First-principles data

compound & case & functional & distance from the H atom to its nearest neighbour, Sb (charge +1) [Å] & displacement of the H atom from the lattice site (charge +1) [Å] & distance from the H atom to its nearest neighbour, Sb (charge -1) [Å] & displacement of the H atom from the lattice site (charge -1) [Å] \\
\hline
stibnite antimony trisulfide & hydrogen substituting for sulfur, 4c Wyckoff site, 3 Sb neighbors, mean distance 2.75 Å & r2SCAN+rVV10 & 1.77 & 0.76 & 1.74 & 1.17 \\